galena (PbS) in Fm-3m, No. 225 by PBE → polycrystalline shear modulus G 30.3 GPa, polycrystalline Young's modulus E 76.3 GPa, isotropic Poisson ratio ν 0.260, C11 125 GPa, C12 16.9 GPa, C13 16.9 GPa [experiment: shear modulus 32.6 GPa (galena), Young's modulus 68.95 GPa (polycrystal, resonant ultrasound spectroscopy), Poisson's ratio 0.27 (polycrystal, PECS sintered), C11 127 GPa (rock salt, 300 K), C12 28.9 GPa (galena, 298 K)]